Computed values

reaction SnOI$_2$⁺(g) → SnOI(g) + I⁺(g)
functional: ωB97M-V//ωB97X-D3(BJ)
remark: not checked against measurements
ΔE of dissociation at 0 K: 2.97 eV